{"formula": "CaTaO3", "sg": "Pm-3m", "case": "neutral O vacancy, 40-atom cell, from the pure elements", "xc": "MACE-MPA-0 (machine-learned potential)", "E_f [eV]": 3.21}
{"formula": "cubic AlN(110) surface", "sg": "F-43m", "case": "6.2 Å slab", "xc": "PBE+D3", "electron affinity (EA) [eV]": 3.15, "experimental value": "AlN (P63mc): electron affinity 1.9 eV"}
{"formula": "melilite-type La2Si3N4O3(100) surface", "case": "3.9 Å slab", "xc": "HSE03", "ionization potential [eV]": 5.10}
{"formula": "hexagonal GaS", "sg": "P6_3mc", "case": "two-dimensional (2D) nanosheet, 1 monolayer", "xc": "PBE0@PBE", "ionization potential [eV]": 7.21, "experimental value": "GaS (P63/mmc): ionisation energy 6.5 eV"}
{"formula": "rock-salt InN", "sg": "Fm-3m", "xc": "PW91", "remark": "doubtful", "DOS near EF (about ±0.4 eV) [states/eV per atom]": 0.041}
{"formula": "In3GaSe4", "sg": "Pm", "xc": "PBE+D3(BJ)", "formation enthalpy [eV atom⁻¹]": -0.48}
{"formula": "Rh2S3", "sg": "R-3c", "case": "(0001) surface, 7.9 Å film", "xc": "HSEsol", "electron affinity (EA) [eV]": 4.94}
{"formula": "orthorhombic ScPdZn(100) surface", "sg": "Cmcm", "case": "8.5 Å slab", "xc": "DFT-PBEsol", "calculated energy band gap [eV]": 0.00}
{"formula": "InSb", "case": "(110) slab, thickness ~9 Å, As replacing the outermost Sb atoms", "xc": "HSE06@PBE", "calculated Eg (direct) [eV]": 0.943}
{"formula": "brucite-type H2NiO2", "case": "two-dimensional (2D) nanosheet, 1 monolayer", "xc": "r2SCAN+rVV10", "directional harmonic mean hole mass ⟨1/mh*⟩⁻¹ [mₑ]": 1.158, "maximum site-projected spin moment [Bohr magnetons]": 1.687}
{"formula": "orthorhombic LuCu4Al8", "sg": "Immm", "case": "V_Al^× defect (14-fold site), 26-atom supercell, referenced to the pure elements", "xc": "DFT-PBE", "E_f [eV]": 0.77}
{"formula": "cubic TiGa3(111) surface", "sg": "Pm-3m", "case": "11.4 Å slab", "xc": "DFT-r2SCAN", "surface energy σ [J/m²]": 0.43}